{"formula": "ThNiGe", "sg": "P63/mmc", "xc": "r²SCAN", "D_calc [g/cc]": 10.05, "energy relative to competing phases [meV/atom]": -57, "E_coh [eV per atom]": 5.63, "DOS at the Fermi level [per eV per atom]": 0.41}
{"formula": "neodymium gallate (NdGaO3)", "sg": "R-3c, #167", "xc": "r²SCAN", "D_calc [g/cc]": 7.58, "energy relative to competing phases [meV/atom]": 12, "experiment": "NdGaO3 (orthorhombic, Pnma): density 7.57 g/cm³ (single crystal)"}